Task: estimate the B3LYP-D4/C-PCM with no outer waters result for [Sn(C6H5N3)(H2O)3]²⁺ in aqueous solution (distorted seesaw, singlet, ligand bound by 1 ring N, protonated at ring N; ligand, in any protonation state: benzotriazole).
Answer: O–H distance for the bond involving the most positive hydrogen atom 0.974 angstrom, zero-point energy (ZPE) 475.9 kJ/mol and co-ordination number of the tin centre 4